Calculated properties

At the DFT (r2SCAN) level, Hf2ZrB6 (P6/mmm, no. 191) shows a net moment of 0.00 μB/atom.
At the DFT (r2SCAN) level, Ta5W3 (Pmmm, no. 47) (non-spin-polarized) shows a volume of 17.1 Å³/atom.